First-principles data

Formula  System  Method  Remark  Solute segregation energy, referenced to a substitutional site in bulk TaN (negative values favour segregation) [eV]
Ta-site Al at the (10-12) twin boundary in TaN (WC structure type)  substituting on the most open Ta site, one solute atom per 0.69 nm²  DFT (r2SCAN)  not checked against measurements  -1.41